First-principles data

DD-r2SCAN gives Ru_Hf in baddeleyite-type HfO2 (net spin 2 μB at charge 0 and 1 μB at charge -1) (remark: from an extrapolated curve; such barriers missed their lab check, and real ones can be far lower) a classical activation energy for electron capture at charge 0, from the CC diagram of 1.93 eV.
r2SCAN+rVV10//rev-vdW-DF2 gives the reaction Ir(EtCp)(chd)* → Ir(chd)* + (EtCp)* on Ir(111) precovered with 1.2 (EtCp) per nm² (1.61 nm² cell, chd: 1,3-cyclohexadiene) (remark: the same calculation in rev-vdW-DF2 missed its lab check on clean surfaces' barriers; DFT didn't follow the whole path; the saddle is mainly another motion than the bond's breaking; the clean surface's value is doubtful) a change in transition-state energy from the clean surface, with both energies relative to the gas of 0.64 eV.
HSE06 hybrid DFT gives a nearest-neighbor H_i–H_i pair in sinoite (Si2N2O) (charge +1, spin 1/2, about C1 symmetry, nucleus: Si with 1 O at 1.62 Å and 3 N at 1.72 to 1.73 Å, 2.72 Å from the atom with the most spin) (remark: this charge is never the stable one; the isotropic part lacks core polarization) a ²⁹Si a_iso of -1.20 MHz and an axial component b of the ²⁹Si hyperfine tensor (A∥ = a + 2b) of -0.60 MHz.
HSE06 + Boltzmann transport with a constant mean free path predicts that HfRuP (space group P-62m) (r2SCAN structure) (remark: not checked against measurements) has a relative resistivity change in a transverse magnetic field (orbital effect, averaged over three axes, B times mean free path of 100 T nm) of 1.5 %, a relative resistivity change in a transverse magnetic field (orbital effect, averaged over three axes, B times mean free path of 1000 T nm) of 31 %, a longitudinal orbital MR (three-axis average, field × mean free path = 100 T nm) of 0.70 % and a longitudinal orbital MR (three-axis average, field × mean free path = 1000 T nm) of 15 %.
transition-state theory on optB88-vdW//r2SCAN+rVV10 predicts that the reaction SiH3Me → SiH2Me* + H* (opening one of the surface's Si-Si bonds; SiH3Me = methylsilane) on Si(100)-(2×1):H with one H per dimer atom (1.18 nm² cell, gas at 10 Pa) (remark: r2SCAN+rVV10 missed its lab check on sticking probabilities) has a log10 of net reaction events per site per second at 150 °C, disregarding competing reactions of -20.3, a log10 of net reaction events per site per second at 250 °C, disregarding competing reactions of -16.0, a log10 of net reaction events per site per second at 350 °C, disregarding competing reactions of -13.1 and a log10 of net reaction events per site per second at 450 °C, disregarding competing reactions of -10.9.
r2SCAN+rVV10//rev-vdW-DF2 gives a C2H5 adlayer on the Al-terminated γ-TiAl(110) surface (1.37 nm² cell) (remark: not checked against measurements; the surface itself rearranges; may be far too high, as forms that rebuild the surface were set aside; the slab's lower magnetic state isn't used) an average formation energy per adsorbate with respect to CH4 and H2 gases, 8.8 adsorbates/nm² of 1.69 eV.
ωB97M-V//PBE0-D3(BJ) gives the gas-phase reaction Se(NiPr2)2 → SeH(NiPr2) + iPrN=CMe2 (remark: not checked against measurements; unsure, as CCSD(T) disagrees) a ΔH‡_298K for a single step of 186.7 kJ/mol, a one-step free-energy barrier, ΔG‡, at T = 298 K and p = 1 bar of 187 kJ/mol, a one-step free-energy barrier, ΔG‡, at T = 500 K and p = 1 bar of 188 kJ/mol and a one-step free-energy barrier, ΔG‡, at T = 700 K and p = 1 bar of 188 kJ/mol.
HSE06 ΔSCF on r2SCAN geometries predicts that an In atom (neighbours O at 2.12, 2.12, 2.14, 2.14 and 2.16 Å; nearest metal Zn at 3.07 Å; 2.2 Å from the defect) at an O vacancy (charge +2; the missing O was bonded to 2 In and 1 Ga; nearest metals In at 2.2 Å, Ga at 2.3 Å, In at 2.6 Å, In at 3.0 Å and Ga at 3.4 Å) in amorphous In-Ga-Zn oxide (In:Ga:Zn = 3:2:1) (remark: not checked against measurements; a learned potential made the glass; without the cell's charged background, about 0.2 eV higher per unit of positive charge) has an indium 3d core-level binding energy minus its mean value in the film without defects of 0.32 eV.
r2SCAN-D4/SMD//B3LYP-D4 with no outer waters and a literature proton hydration energy gives the aqueous equilibrium [Co(OH)(H2O)5]²⁺ ⇌ [Co(OH)2(H2O)4]⁺ + H⁺ (remark: the same calculation in ωB97M-V/SMD missed its lab check; the method's mean absolute error on like measurements is 4.0 log units) a dissociation constant (pKa, 25 °C) of -0.4.
ωB97M-V//ωB97X-D3(BJ) gives gaseous GeH2(PH3) (name: dihydrido(phosphine)germanium) a change in cation energy upon geometry optimization from the neutral structure of -0.68 eV.
r2SCAN+rVV10 predicts that S-adsorbed Cu(111) (θ = 1.5 S/nm², initially adsorbate-free surface) (0.66 nm² cell) has a mean QTAIM (Bader) atomic charge in the starting surface, surface Cu subsequently bonded to 1 added S of -0.03 e, a mean Bader charge of surface Cu bonded to 1 added S, after modification of 0.14 e, a mean d(Cu–Cu) of intact back bonds, pre-modification, surface Cu receiving 1 added S of 2.513 angstrom and a ⟨d(Cu–Cu)⟩ of the intact back bonds after modification for surface Cu bonded to 1 of the added S atoms of 2.549 angstrom.
r2SCAN-D4//ωB97X-D3(BJ) gives the gas-phase dissociation Co(CO)(NO)(SMe2) → Co(CO)(NO) + Me2S (remark: not checked against measurements) a BDE at 0 K of 1.50 eV.